{"formula": "TaNbRu", "sg": "Fmm2", "xc": "MACE-MPA-0 (machine-learned potential)", "Debye temperature (elastic) [K]": 310.3}
{"formula": "TaVP₂O₁₀", "sg": "P4mm, #99", "xc": "DFT (r2SCAN)", "Debye temperature (elastic) [K]": 525.2}
{"formula": "Sc₈FeCu₂", "sg": "C2/m, #12", "xc": "DFT-PBEsol", "Debye temperature (elastic) [K]": 350.2}
{"formula": "Cs₂Ca₂H₂ClF₃", "sg": "Fmmm, #69", "xc": "DFT (r2SCAN)", "Debye temperature (elastic) [K]": 310.4}